First-principles data

| formula | symmetry | case | functional | remark | result |
|---|---|---|---|---|---|
| CsKNa2Te2 | P-3m1 | (10-10) face, slab thickness = 9.3 Å | HSE12 | doubtful: it includes the strain energy of another functional's geometry | surface energy 0.5 J/m² |
| HfSc5Rh4In6 | Amm2 | - | PET-OMat-S (machine-learned potential) | - | volume 20 Å³ per atom |